DFT results

| Compound | Symmetry | Case | Method | Quadrupole coupling eQVzz/h of ²⁷Al [MHz] | Net spin on the atom (in its Voronoi cell) [electrons] |
|---|---|---|---|---|---|
| theta-aluminium oxide | C2/m | Hf_Al-Hf_Al complex, charge +1, spin 1/2, on the Al site with 6 O at a mean 1.93 Å and the Al site with 6 O at a mean 1.93 Å, about Cs symmetry, nucleus: Al with 4 O at 1.74 to 1.78 Å, 3.25 Å from the atom with the most spin, mean of 2 alike | r²SCAN on HSE06 geometries | 4.71 | 0.003 |